LDA run on C10H4N2S2 (P-1), +1% biaxial strain in the (010) plane finished: directionally averaged hole effective mass (harmonic mean) = 2.094 mₑ